According to harmonic transition-state theory on rev-vdW-DF2, the reaction CCH₂CHC* + O* → CCHCHC* + OH* on the Ru(0001) surface (remark: this method missed its lab check on barriers) has a log10 of the forward rate constant in s⁻¹ (200 °C, per site at unit coverages) of -1.9, a log10 of the forward rate constant in s⁻¹ (300 °C, per site at unit coverages) of 0.7, a log10 of the forward rate constant in s⁻¹ (400 °C, per site at unit coverages) of 2.6 and a log10 of the backward rate constant in s⁻¹ (300 °C, per site at unit coverages) of 2.7.
At the harmonic transition-state theory on rev-vdW-DF2 level, loss of one Cl atom from adsorbed AlClF₂ to the surface, forming AlF₂* and Cl*, on Al-terminated Al₃Ta(110) (remark: this method missed its lab check on barriers) shows a log10 of the forward rate constant in s⁻¹ (200 °C) of 5.1, a log10 of the forward rate constant in s⁻¹ (300 °C) of 6.5, a log10 of the forward rate constant in s⁻¹ (400 °C) of 7.5, a log10 of the backward rate constant in s⁻¹ (300 °C, per site at unit coverages) of 11.9 and a log10 of the reaction probability per collision from the gas (300 °C) of 0.0.
According to harmonic transition-state theory on optB88-vdW//rev-vdW-DF2, the reaction Mo((CH3)3CN)2(N(CH3)2)2* → Mo(CH3C(CH2)(CH3)N)((CH3)3CN)(N(CH3)2)2* + H* on Mo(110) precovered with 1.7 N(CH3)2 per nm² (1.75 nm² cell) (remark: the same calculation in rev-vdW-DF2 missed its lab check on clean surfaces' barriers; may be too fast, as any rise to the separated fragments isn't counted) has a log10 of the forward rate constant in s⁻¹ (200 °C) of 8.2, a log10 of the forward rate constant in s⁻¹ (300 °C) of 9.0, a log10 of the forward rate constant in s⁻¹ (400 °C) of 9.6 and a log10 of the reaction probability per collision from the gas (300 °C, if the layer doesn't block it) of 0.0.
According to harmonic transition-state theory on RPBE//rev-vdW-DF2, the elementary step CH₃CH(CH₃)OH* → CH₃C(CH₃)OH* + H* on CO-covered Rh(111) with 9.9 preadsorbed CO per nm² (1.01 nm² cell) (remark: the barrier may be too low, as DFT didn't follow the whole path; may be too fast, as any rise to the separated fragments isn't counted; the reactant is unbound in this method, so this means little) has a log10 of the forward rate constant in s⁻¹ (200 °C) of 4.0, a log10 of the forward rate constant in s⁻¹ (300 °C) of 5.6 and a log10 of the forward rate constant in s⁻¹ (400 °C) of 6.7.